DFT results

V12O29 (C2/m, No. 12), (100) face, outermost layer half a plane of O, subsurface O and O
functional: DFT (r2SCAN)
mean tensile surface stress (τ11 + τ22)/2: 0.0 N/m

triclinic CoV2O6, (010) face, outermost layer O (out of 3 O), subsurface 2 O (out of 3 O) and V, from the bulk band edges
functional: hybrid DFT (HSE06)
IP: 7.93 eV

Co5Pt7 (Cm, No. 8), (001) face, outermost layer CoPt2, subsurface Co2Pt
functional: DFT (r2SCAN)
workfunction: 5.15 eV

Sr3CaSn4O12 (Pm), (010) surface, ending in 2 O over 2 Sn, from the bulk band edges
functional: hybrid DFT (HSE06)
IP: 7.02 eV

ZnNi4O5 (Immm), (105) surface, ending in ZnNi4O5 over ZnNi4O5, from the bulk band edges
functional: hybrid DFT (HSE06)
IP: 5.61 eV

KPb2Br5 (I4/mcm, No. 140), (112) face, outermost layer half a plane of Br, subsurface half a plane of K2Pb2, Br, half a plane of Br and Pb
functional: r2SCAN+rVV10
Δz of surface Br (positive away from the slab center): -0.12 Å

4H-SiC (P63mc, No. 186), nearest-neighbor P_Si–Vac_C pair
functional: hybrid DFT (HSE06)
(+3/+2) defect level above the top of the valence band: 0.59 eV
(+3/+2) defect level below the bottom of the conduction band: 2.55 eV
(+2/+1) defect level above the top of the valence band: 0.90 eV
(+2/+1) defect level below the bottom of the conduction band: 2.24 eV
(+1/0) defect level above the top of the valence band: 2.10 eV
(+1/0) defect level below the bottom of the conduction band: 1.04 eV

Bi2GeTe4 (R-3m), Te vacancy, site 6c at 0 0 0.13
functional: r2SCAN+rVV10 with HSE06 band edges
remark: further charges may be stable
zero-phonon transition energy for electron capture by the q = -1 defect: 0.69 eV
reorganization energy for electron capture by the q = -1 defect: 0.39 eV
mean energy of the phonons coupled to electron capture by a center of charge -1: 6 meV
lower bound on the electron–phonon coupling strength (Huang–Rhys S) for electron capture at defect charge -1: 61.5
classical activation energy for non-radiative electron capture by a centre of charge -1: 0.06 eV